At the r2SCAN molecular dynamics level, the recoil ejection of Si2HCl3 from the surface of HCl/Si(100) at a coverage of 6.8 HCl per nm² (starting from the clean p(2×2) buckled-dimer surface) (23.22 eV center-of-mass recoil of Si2HCl3 along the outward normal, with its Si atom 3.16 Å below the highest atom and 2 Si-Si bonds to the substrate, cell area 1.18 nm², T = 0 K, one trajectory) shows a vertical displacement of Si2HCl3 at 75.73 fs of 3.53 Å, a vertical displacement of Si2HCl3 at 87.21 fs of 4.02 Å and a vertical displacement of Si2HCl3 at 101.1 fs of 4.55 Å.